Calculated properties

## amorphous SiO2 with 4.1 OH per nm², reaction [C5H13O2Si]* + Mo(cht)(CO)3 → [C5H13O2Si]Mo(cht)(CO)2* + CO (Mo(cht)(CO)3 = tricarbonyl(cycloheptatriene)molybdenum) at a full inhibitor layer of trimethoxy(propyl)silane (bound by Si(nPr)(OMe)3 + H* → SiC5H13O2* + CH4O; 2.8 per nm²), 1.45 nm² cell, gas at 10 Pa
transition-state theory on optB88-vdW//r²SCAN+rVV10 results
remark: not checked against measurements; one patch of a glass that a learned potential made; the slab has a lower form; with estimated vibrations
log10 of the first-order rate constant for desorption of the gaseous product in s⁻¹ at 250 °C: 12.8